First-principles data

1. LiBeP (space group P4/nmm): DFT (r2SCAN) calculated lowest direct bandgap 1.97 eV